Formula, Space group, Functional, Theoretical energy band gap [eV]
Pb2CaCl6, P-62m, HSE, 3.88